Calculated properties

At the PBEsol level, Y2Ga3Al3N8 (space group Pm) shows a ρ of 5.027 g/cm³, an average distance from each atom to its closest neighbor of 1.931 Å, a lattice parameter a of 5.575 Å, a unit cell dimension b of 3.219 Å, a unit-cell edge length c of 10.84 Å and a lattice parameter β (conventional cell) of 99.87 deg.
At the PBE+D3(BJ) level, CaSn₂ZnO₄ (space group P4mm) shows a ρ of 5.607 g/cm³, an average distance from each atom to its closest neighbor of 2.154 Å, a lattice parameter a of 3.968 Å, a unit-cell edge length c of 7.652 Å and an average distance from the Ca site to its 4 nearest neighbors of 2.266 Å.
At the PBEsol level, KPrH2 (space group P-3m1) shows a ρ of 4.337 g/cm³, an average distance from each atom to its closest neighbor of 2.541 Å, a lattice parameter a of 3.429 Å, a unit-cell edge length c of 6.843 Å and an average distance from the Pr site to its 6 nearest neighbors of 2.458 Å.
According to PBEsol, Cr₂AlVSe₆ (space group R3) has a ρ of 5.594 g/cm³, an average distance from each atom to its closest neighbor of 2.501 Å, a lattice parameter a of 6.282 Å, a unit-cell edge length c of 17.08 Å and an average distance from the V site to its 8 nearest neighbors of 2.631 Å.
At the rev-vdW-DF2 level, NbSn₂S₃Se₃ (space group P3m1) shows a ρ of 5.264 g/cm³, an average distance from each atom to its closest neighbor of 2.612 Å, a lattice parameter a of 3.657 Å, a unit-cell edge length c of 18.07 Å and an average distance from the Nb site to its 6 nearest neighbors of 2.591 Å.
At the PBE+D3(BJ) level, ZnSnAs₂ (space group R3m) shows a ρ of 5.520 g/cm³, an average distance from each atom to its closest neighbor of 2.501 Å, a lattice parameter a of 4.150 Å, a unit-cell edge length c of 20.21 Å and an average distance from the Zn site to its 3 nearest neighbors of 2.431 Å. In experiments on ZnSnAs2 (chalcopyrite, I-42d), the density is 5.53 g/cm³ (pycnometric).
At the PBEsol level, Ta₂VP₃ (space group P6̄) shows a ρ of 8.406 g/cm³, an average distance from each atom to its closest neighbor of 2.403 Å, a lattice parameter a of 6.087 Å, a unit-cell edge length c of 3.114 Å and an average distance from the P site to its 5 nearest neighbors of 2.428 Å.
According to PBEsol, Al₄TeSeP₂ (space group Fmm2) has a ρ of 3.756 g/cm³, an average distance from each atom to its closest neighbor of 2.464 Å, a lattice parameter a of 6.228 Å, a unit cell dimension b of 9.523 Å, a unit-cell edge length c of 11.22 Å and an average distance from the P site to its 2 nearest neighbors of 2.366 Å.
At the PBEsol level, L12 Fe₃Ga (uniaxial strain ∥ [001]: -1.5%) shows a ρ of 8.433 g/cm³, an average distance from each atom to its closest neighbor of 2.538 Å, a smallest first-neighbour distance of gallium of 2.538 Å, a distance from gallium to the furthest atom in its first coordination sphere of 2.565 Å and a mean lateral strain ε_lat of 0.693 %.
According to PBEsol, tetragonal perovskite LiLaTi₂O₆ has a ρ of 4.892 g/cm³, an average distance from each atom to its closest neighbor of 2.070 Å, a lattice parameter a of 3.836 Å, a unit-cell edge length c of 7.789 Å and an average distance from the Li site to its 12 nearest neighbors of 2.789 Å.
At the LDA level, LiZn (space group Pm3̄m) shows a ρ of 4.553 g/cm³, an average distance from each atom to its closest neighbor of 2.578 Å, a lattice parameter a of 2.977 Å and a shortest interatomic distance involving Zn of 2.578 Å.
According to PBE, Ga₂ZrWO₈ (space group Amm2) has a ρ of 4.021 g/cm³, an average distance from each atom to its closest neighbor of 1.818 Å, a lattice parameter a of 8.270 Å, a unit cell dimension b of 6.221 Å, a unit-cell edge length c of 8.710 Å and an average distance from the Ga site to its 6 nearest neighbors of 2.261 Å.
At the rev-vdW-DF2 level, GeBi₂Sb₂S₇ (space group P3̄m1) shows a ρ of 5.465 g/cm³, an average distance from each atom to its closest neighbor of 2.736 Å, a lattice parameter a of 3.948 Å, a unit-cell edge length c of 21.58 Å and a mean radius of the first coordination shell around the sulfur site of 2.806 Å.
At the PBEsol level, ZrSiGe2 (space group P3m1) shows a ρ of 4.444 g/cm³, an average distance from each atom to its closest neighbor of 2.464 Å, a lattice parameter a of 4.001 Å, a unit-cell edge length c of 14.26 Å and an average distance from the Zr site to its 4 nearest neighbors of 2.628 Å.
At the rev-vdW-DF2 level, CdI2-type CoBr₂ (spins antiparallel between neighbouring (101̄1) planes) shows a ρ of 5.196 g/cm³ and an average distance from each atom to its closest neighbor of 2.541 Å. When CoBr2 (hexagonal, P-3m1) is measured, the density is 4.909 g/cm³ (298 K).
At the PBEsol level, Sr2ZrTiO6 (space group P4/mcc) shows a ρ of 5.325 g/cm³, an average distance from each atom to its closest neighbor of 2.106 Å, a lattice parameter a of 5.605 Å and a unit-cell edge length c of 8.144 Å.
At the r²SCAN+D3(BJ) level, H₂SO₃ (space group P1) shows a ρ of 2.186 g/cm³, an average distance from each atom to its closest neighbor of 1.160 Å, a lattice parameter a of 4.645 Å, a unit cell dimension b of 4.901 Å, a unit-cell edge length c of 5.610 Å and an average distance from the S site to its 3 nearest neighbors of 1.557 Å.
According to PBEsol, TiNbNi₄ (space group F4̄3m) has a ρ of 8.457 g/cm³, an average distance from each atom to its closest neighbor of 2.487 Å, a lattice parameter a of 6.657 Å and an average distance from the Ni site to its 6 nearest neighbors of 2.354 Å.
According to PBEsol, Hf₂SnO₆ (space group C2) has a ρ of 4.562 g/cm³, an average distance from each atom to its closest neighbor of 1.930 Å, a lattice parameter a of 10.41 Å, a unit cell dimension b of 6.057 Å, a unit-cell edge length c of 6.600 Å and a lattice parameter β (conventional cell) of 91.61 deg.
According to PBE, vacancy-ordered double perovskite Cs₂HfCl₆ has a ρ of 3.505 g/cm³, an average distance from each atom to its closest neighbor of 2.768 Å, a lattice parameter a of 10.76 Å and an average distance from the Hf site to its 6 nearest neighbors of 2.471 Å. Experiment gives it a density of 3.9 g/cm³ (single crystal) and a = 10.395 Å (K2PtCl6 type).
According to PBEsol, CuIn (space group R3̄m) has a ρ of 8.521 g/cm³, an average distance from each atom to its closest neighbor of 2.754 Å, a lattice parameter a of 3.094 Å, a unit-cell edge length c of 12.58 Å and a shortest interatomic distance involving Cu of 2.754 Å.
At the PBEsol level, BaSrW₂O₆ (space group Fm3̄m) shows a ρ of 8.900 g/cm³, an average distance from each atom to its closest neighbor of 2.168 Å, a lattice parameter a of 8.010 Å and an average distance from the W site to its 6 nearest neighbors of 2.002 Å.
According to PBEsol, Nb6CN2 (space group P312) has a ρ of 8.302 g/cm³, an average distance from each atom to its closest neighbor of 2.149 Å, a lattice parameter a of 5.294 Å, a unit-cell edge length c of 4.923 Å and an average distance from the Nb site to its 3 nearest neighbors of 2.153 Å.
According to PBE, K₂TaNbO₆ (space group R3m) has a ρ of 5.634 g/cm³, an average distance from each atom to its closest neighbor of 2.093 Å, a lattice parameter a of 5.710 Å, a unit-cell edge length c of 14.03 Å and an average distance from the K site to its 6 nearest neighbors of 2.822 Å.